- NaAl(SO4)2 (sodium aluminium sulfate) [C2/m]: r2SCAN theoretical E_gap 6.60 eV
- TiGeTe4 [Cmc21]: r2SCAN+D4 volume per atom 28.6 Å³/atom
- LaScS2 [R-3m]: PBEsol logarithmically averaged phonon energy ħω_log 18.7 meV, defect-free London length λ_L 42 nm, intrinsic coherence length ξ_0 6602 nm, twice the first moment of the Eliashberg function α²F(ω) 169 meV²
- Lu2ZnO2I4 [P-4m2]: HSE06 theoretical minimum direct band gap 3.94 eV
- ZnGa2Se4 [Pmm2]: r2SCAN theoretical density 5.05 g/cm³, energy relative to competing phases 50 meV/atom, cohesive energy of the solid 3.19 eV per atom [experimental value: ZnGa2Se4 (tetragonal): density = 5.215 g/cm³ (calculated from measured lattice constants)]
- InTeBr [P3m1]: r2SCAN+rVV10 magnetization M 0.00 Bohr magnetons per atom
- Na2Pd4CdIn [P4/mmm]: r2SCAN theoretical density 8.52 g/cm³, energy relative to competing phases 52 meV/atom, cohesive energy of the solid 3.10 eV per atom, Fermi-level density of states 0.22 per eV per atom
- LaOsN2 [P4/mmm]: PBEsol intrinsic resistivity at 300 K 10.3 uOhm cm
- defect chalcopyrite HgAl2Te4: r2SCAN+rVV10 dn_avg/dP 23.30 10⁻³ per GPa, max. stress optical coefficient (SOC) 42 per TPa, maximum acousto-optical figure of merit n⁶p²/(ρv³) for longitudinal sound waves 32.7 10⁻¹⁵ s³/kg, maximum Brillouin figure of merit n⁷p²/(ρv) 824.7 10⁻⁹ m² s/kg
- Be3Pt2Se5 [I-4m2], temperature: 300: Boltzmann equation in PET-MAD, on a structure that the potential relaxed and DFT didn't mean phonon thermal conductivity κ_ph at 300 K from the Peierls-Boltzmann equation with a learned interatomic potential 21.05 W/mK, MLIP-BTE lattice thermal conductivity κ_L in the best-conducting direction at 300 K 27.67 W/mK, min. principal κ_L (300 K, BTE, MLIP) 7.82 W/mK, κ_ph anisotropy ratio (max/min, 300 K, MLFF + BTE) 3.54, mean lattice contribution to the thermal conductivity at 300 K with all elements monoisotopic (Boltzmann equation, machine-learnt potential) 24.10 W/mK, mean relative phonon linewidth at 300 K (BTE, machine-learning potential) 0.3 %
- Li2NiGe3 [P6_3/mmc]: r2SCAN hyperbolic bandwidth 0.00 eV, chroma 3, lightness in CIE L*a*b* colour space 84, redness (a*) 0.00, CIE b* 3, minimum plasma energy over polarizations 3.84 eV
- BaAsS3 [P2_1/c]: DD-r2SCANH with spin-orbit coupling theoretical E_gap 3.90 eV
- BaIn2Br4 [C2]: r2SCAN+rVV10 volume per atom 33.3 Å³/atom
- Ge2TeI2 [R-3m]: r2SCAN, of the electrons alone linear birefringence 1.322, real part of the refractive index 3.693
- NaBa2BrO6 [Fm-3m]: the Bethe-Salpeter equation (on r2SCAN's bands) BSE binding energy of the lowest singlet exciton 0.936 eV, singlet–triplet energy gap ΔE_ST 317.2 meV
- BaPdPtIn2 [I4mm]: anisotropic Eliashberg theory in PBEsol critical temperature within the anisotropic Migdal–Eliashberg formalism 0.2 K
- LaAsTe [Pnma]: r2SCAN+rVV10, at 0 K, by one route P_s 0.0 μC/cm2
- YCd2Sn [P4/mmm]: phonons alone in r2SCAN, at 300 K electronic mean free path ℓ at T = 300 K calculated with r²SCAN 14.3 nm
- Bi2SnSe4 [C2/m]: derived from perturbation theory for the dielectric response (r2SCAN) maximum principal refractive index n_max 4.60, average Born effective charge of Bi 5.97 e
- δ-Pd2Al3: PBEsol smallest principal value of the phonon-limited resistivity tensor at 300 K 5.83 uOhm cm, ratio of the largest to the smallest principal resistivity 1.34, ρ_ph(77 K) from Ziman's resistivity formula 0.78 uOhm cm, phonon-limited temperature coefficient of resistivity α (300 K) 0.384 % per K, Drude relaxation time at 300 K 22.6 fs, DFT-PBEsol intraband plasma frequency 5.84 eV
- BaSr3Cu8O16 [Cmmm]: PBEsol volume per atom 14.2 Å³/atom
- Ti2V2AlC2N [P6_3/mmc]: r2SCAN RMS Fermi velocity v_F,rms 1.78 10⁵ m/s
- TaNS [Pmmn]: r2SCAN+rVV10 (remark: without LO-TO splitting) highest phonon wavenumber at q = 0 (without LO–TO splitting) 735 cm^-1
- KNaBaH4 [I4mm]: rev-vdW-DF2 enthalpy of formation -0.39 eV per atom